Calculated properties

## GeSi5N8 in Pm, +2% biaxial strain in the (001) plane, other dimensions held
r²SCAN results
average distance from each atom to its closest neighbor: 1.755 Å
shortest N–X distance (X in the first shell): 1.725 Å
distance from N to its farthest first-shell neighbor: 1.854 Å

## ordered Ge0.5Si0.5O2 in Cc, +1.6% biaxial strain parallel to (001), zero out-of-plane strain
GGA-PBE results
energy difference ΔE with respect to the unstrained lattice: 1.552 meV atom⁻¹
mean in-plane stress σ_∥ (positive = tensile): 1.149 GPa

## CuSn in P4/mmm
PBEsol+D3(BJ) results
remark: doubtful
Fermi-surface average of v_F: 12.15 10⁵ m/s

## Sc4RuZnGa2 in R-3m
GGA-PBE results
DOS within ~0.2 eV of E_F: 0.476 states/eV per atom